First-principles data

According to TASK, Sn substituting for In, with F added, near the a-HfO₂/a-In₂O₃ interface (0.3 Å into the amorphous In2O3 from interface 1) (remark: one site in one model; shallow levels aren't counted; includes a wider rearrangement of the stack; its depth differs with its charge) has a preferred charge state for a Fermi level at the valence band top of amorphous In₂O₃ of 2 e and a stable charge state at the CBM of amorphous In₂O₃ of 0.00 e.